Computed values

Within ωB97M-V/SMD//B3LYP-D4 with no outer waters, the aqueous [Ti(C₁₀H₁₄N₂O₈)(H₂O)₂]²⁺ ion (dodecahedral, singlet, ligand bound by 2 amine N and 4 carboxyl O, protonated at carboxyl O ×2; ligand, in any protonation state: ethylenediaminetetraacetate) is found to have a Ti charge in Knizia's intrinsic atomic orbital scheme of 1.49 e, an intrinsic atomic orbital charge on the ethylenediaminetetraacetate ligand of 0.11 e, a mean IAO partial charge on the H₂O ligands of 0.20 e and a most positive IAO partial charge among the hydrogen atoms of 0.457 e. Mo_Al in V₂AlC in No. 194 was studied in DFT (r2SCAN) (remark: not checked against measurements), where its defect formation energy of dissolved Mo, chemical potentials fixed by bulk Mo and bulk Al equals 1.11 eV. polar orthorhombic (Pca21) HfO2 with Ba on 6.25% of the cation sites and compensating vacancies on 3.12% of the O sites ((111) film at +2% biaxial strain, one quasi-random Hf30Ba2O62 cell) was studied in HSE06 on r²SCAN+rVV10 geometries (remark: not checked against measurements), where its computed E_gap (counting any defect levels) equals 5.54 eV. Sb-doped rutile TiO₂ (4 Sb on Ti sites and 1 Ti vacancy per 16 formula units) (stress-free C2/m cell, most stable ordering found, in the frame of the ideal rutile cell with a ≤ b) was studied in DFT-PBEsol (remark: the same calculation in PBEsol on the r2SCAN+rVV10 structure missed its lab check; the rutile cell can't hold a distortion that may lower it), where its optical relative permittivity parallel to a equals 5.76, its bb component of the electronic dielectric tensor equals 5.81 and its optical dielectric constant along the c axis equals 6.88. F diffusion along the Σ7 (21-30)[0001] symmetric tilt grain boundary in hcp Ru was studied in DFT-PBEsol (remark: the same calculation in r2SCAN missed its lab check), where its E_segr vs the solute in its ground-state site in bulk Ru (<0 = bound) equals -2.23 eV. Within RPBE on rescaled r²SCAN geometries, Nb3Al in Pm-3n (remark: not checked against measurements) is found to have an area-normalized bulk ballistic conductance G_bal/A along [111] at 300 K of 1.01 ×10¹⁵ S/m². An O atom (bonded to C and Ta; accepting an H bond from O; one of 5 alike) of intact adsorbed Ta(OMe)5 on α-cristobalite SiO2(101) with 4.9 single silanols per nm² (coverage 0.61 per nm²) was studied in PBEsol ΔSCF on r²SCAN+rVV10 geometries (remark: not checked against measurements), where its core-level O 1s binding-energy shift (relative to O bonded to C and Ta in gaseous Ta(OMe)5) equals -0.22 eV. An O atom (bonded to 3 In and 1 Ga; 2.92 Å from the defect) at interstitial H (charge -1; as H on metal; nearest metals Ga at 1.8 Å, In at 2.1 Å, In at 2.3 Å, In at 3.0 Å and Ga at 3.3 Å) in amorphous In-Ga-O with In:Ga = 1:1 was studied in LAK on r²SCAN geometries (remark: such values missed their lab check; a learned potential made the glass; usually not the lowest form at this charge), where its ¹⁷O NMR quadrupolar coupling parameter C_Q equals 1.92 MHz. Within PBEsol on HSE06 geometries, a Ca_Hf-Si_Hf pair in monoclinic HfO₂ in No. 14 (charge -1, spin 1/2, about C1 symmetry, nucleus: Si with 5 O at 1.67 to 1.84 Å, part of the defect, 1.73 Å from the atom with the most spin) (remark: this charge is never the stable one; the isotropic part lacks core polarization) is found to have a Si-29 contact hyperfine constant of 17.5 MHz and a ²⁹Si dipolar hyperfine coupling T (A∥ = a_iso + 2T) of -0.45 MHz. Zn₂SnO₄ (P₄₁₂₂):W_Sn 25%, 3.1×10²¹ cm⁻³ (periodically repeated neutral dopants, lattice constants fixed at the undoped r2SCAN values, no SOC) was studied in DFT (r2SCAN) (remark: not checked against measurements; dopant states pin the Fermi level, so the carrier count is an estimate), where its band center of the lowest majority-spin W d-derived CB state above the valence-band maximum equals 2.54 eV, its minimum energy of the lowest spin-majority W d level in the CB, measured from the valence band maximum equals 2.33 eV, its top of the lowest tungsten d level, majority spin, in the conduction band, above the valence band edge equals 2.70 eV, its fractional occupation of the lowest-energy majority-spin W d level in the CB equals 97 % and its tungsten share of the lowest majority-spin W d band in the conduction band equals 73 %. the gas-phase dissociative ionization e⁻ + GaCl2(NiPr2) → GaCl(NiPr2)⁺ + Cl + 2 e⁻ was studied in ωB97M-V//ωB97X-D3(BJ) (remark: not checked against measurements), where its minimum energy thermochemically required for the reaction at 0 K equals 10.84 eV. Within DFT (r2SCAN), Be at the Σ3 (111)[1-10] symmetric tilt grain boundary of bcc Mo (Mo-site substitution at the site of greatest compression, GB area per solute 0.69 nm²) (remark: this method missed its lab check) is found to have a segregation energy relative to a substitutional site in bulk Mo (negative = favorable segregation) of -1.10 eV. The reaction AsH3(g) → AsH2* + H* (dissociative adsorption; AsH2 goes to the In atom and H to the Sb atom) at two bonded surface atoms (bare In and bare Sb) on clean InSb(110) (1.80 nm² cell) was studied in r²SCAN+rVV10, where its ZPE contribution to the surface reaction barrier Ea, referenced to the adsorbed reactant equals -0.10 eV, its ZPE(TS) − ZPE(separated reactants) equals -0.06 eV, its zero-point energy correction to the adsorption energy before reaction equals 0.04 eV and its ZPE(product) − ZPE(separated reactants) equals -0.01 eV. Within DFT (LDA), perovskite SrTiO3 with 4 Ca for Sr and 4 Hf for Ti in 8 formula units (one quasi-random cell, stress-free, space group P1, pseudocubic axes a ≤ b ≤ c) (remark: not checked against measurements) is found to have a lattice parameter along the a axis of 3.900 Å, a lattice parameter b of 3.906 Å, a lattice parameter c of 3.913 Å and a formula-unit volume of 59.59 Å³. A Ga atom (bonded to 4 O; 3.49 Å from the defect) at an O vacancy (charge +2; the missing O was bonded to 1 In, 1 Ga and 2 Zn; nearest metals Zn at 2.2 Å, Zn at 2.4 Å, Ga at 2.5 Å, In at 2.6 Å and Ga at 3.5 Å) in InGaZnO₄ in the amorphous phase was studied in DFT (r2SCAN) (remark: not checked against measurements; a learned potential made the glass; without the cell's charged background, about 0.2 eV higher per unit of positive charge; with the core hole its sign may differ), where its initial-state Ga 1s core-level shift (CLS) from the mean Ga binding energy in the defect-free film equals 0.24 eV and its Ga 1s binding energy shift in the initial-state approximation, relative to the same atom without the defect equals 0.07 eV. An ordered monolayer of the carboxylic acid C19H38O2 (R-COOH → RCOO* + ½ H2, R = octadecyl) on unmodified niobium (110) (coverage 4.34 molecules nm⁻², 1 per surface cell) was studied in BEEF-vdW on rev-vdW-DF2 geometries (remark: not checked against measurements; a carboxylate has bent over, and binds through its carbon too), where its energy change per molecule on reaction of the gas with the uncoated surface (negative if energy is released) equals -3.88 eV.